Au3Ag3Sn2 (P-6m2) by SevenNet-l3i5 (machine-learned potential) => elastic constant C44 11.08 GPa, Poisson's ratio (Hill average) 0.462
Ga3AlBP5 (R3m) by PET-MAD-S 1.6 (machine-learned potential) => elastic constant C44 52.95 GPa, Poisson's ratio (Hill average) 0.236, Vickers hardness (empirical estimate) 8.746 GPa, longitudinal speed of sound in a polycrystal 6.825 km/s, transverse speed of sound in a polycrystal 4.011 km/s, elastic Debye temperature 500.2 K
intermetallic Zr<sub>4</sub>Al (I4/m) by SevenNet-0 (machine-learned potential) => elastic constant C44 11.15 GPa, Poisson's ratio (Hill average) 0.447, longitudinal speed of sound in a polycrystal 4.334 km/s, transverse speed of sound in a polycrystal 1.345 km/s, elastic Debye temperature 163.3 K
yttrium scandium gallium nitride (YSc<sub>2</sub>GaN) (P4/mmm) by SevenNet-l3i5 (machine-learned potential) => elastic constant C44 38.90 GPa, Poisson's ratio (Hill average) 0.277, longitudinal speed of sound in a polycrystal 5.987 km/s, transverse speed of sound in a polycrystal 3.324 km/s, elastic Debye temperature 415.3 K
CdF<sub>6</sub>Si (R-3) by PET-MAD-S 1.6+D3(BJ) (machine-learned potential) => elastic constant C44 39.71 GPa, Poisson's ratio (Hill average) 0.223, longitudinal speed of sound in a polycrystal 3.826 km/s, transverse speed of sound in a polycrystal 2.284 km/s, elastic Debye temperature 329.0 K
CdMg<sub>4</sub>S<sub>4</sub>Se (R3m) by PET-MAD-S 1.6 (machine-learned potential) => elastic constant C44 16.17 GPa, Poisson's ratio (Hill average) 0.352, longitudinal speed of sound in a polycrystal 5.262 km/s, transverse speed of sound in a polycrystal 2.512 km/s, elastic Debye temperature 292.1 K
cadmium tin sulfide (CdSnS<sub>3</sub>) (R-3) by MACE-MPA-0+D3(BJ) (machine-learned potential) => elastic constant C44 9.96 GPa, Poisson's ratio (Hill average) 0.386
GeSSc<sub>2</sub> (R-3m) by PET-OMat-S (machine-learned potential) => elastic constant C44 68.14 GPa, Poisson's ratio (Hill average) 0.290, longitudinal speed of sound in a polycrystal 5.576 km/s, transverse speed of sound in a polycrystal 3.031 km/s, elastic Debye temperature 373.9 K
intermetallic LuRhAu<sub>2</sub> (P4/mmm) by PET-OMat-S (machine-learned potential) => elastic constant C44 74.80 GPa, Poisson's ratio (Hill average) 0.331, longitudinal speed of sound in a polycrystal 3.636 km/s, transverse speed of sound in a polycrystal 1.826 km/s, elastic Debye temperature 233.7 K
BaYbB2O6 (R-3) by r²SCAN => elastic constant C44 26.30 GPa, Poisson's ratio (Hill average) 0.340, longitudinal speed of sound in a polycrystal 4.771 km/s, transverse speed of sound in a polycrystal 2.350 km/s, elastic Debye temperature 326.4 K
CdZn6Se7 (R3m) by Stillinger-Weber (force field) => elastic constant C44 24.43 GPa, Poisson's ratio (Hill average) 0.302, longitudinal speed of sound in a polycrystal 4.332 km/s, transverse speed of sound in a polycrystal 2.305 km/s, elastic Debye temperature 268.0 K
intermetallic ZrWAg (P4/nmm) by PET-OMAD-S (machine-learned potential) => elastic constant C44 78.89 GPa, Poisson's ratio (Hill average) 0.351, longitudinal speed of sound in a polycrystal 4.230 km/s, transverse speed of sound in a polycrystal 2.024 km/s, elastic Debye temperature 259.4 K